We ran derived from the RPA on the volume (on r²SCAN's orbitals) on YTlS2 [R-3m] and found that its mass density ρ within the random phase approximation (RPA) is 5.77 g/cm³.
When GaNi2Y [P63/mmc] is calculated with r2SCAN meta-GGA, the calculated bandgap is 0.00 eV.